Mo [Im-3m], ordered alloy with lanthanum at a site fraction x = 1/16 on the molybdenum sublattice, charge-neutral Mo15La cell with Pm-3m symmetry, uniaxial tensile loading along [100], all other stress components relaxed to zero; r²SCAN; spacing of the Mo-Mo neighbours stretched most by the load at 0% strain in tension 3.232 Å; spacing of the Mo-Mo neighbours stretched most by the load at 1% strain in tension 3.268 Å; spacing of the Mo-Mo neighbours stretched most by the load at 2.5% strain in tension 3.324 Å; spacing of the Mo-Mo neighbours stretched most by the load at 5% strain in tension 3.422 Å; spacing of the Mo-Mo neighbours stretched most by the load at 7.5% strain in tension 3.532 Å; spacing of the Mo-Mo neighbours stretched most by the load at 8.8% strain in tension 3.597 Å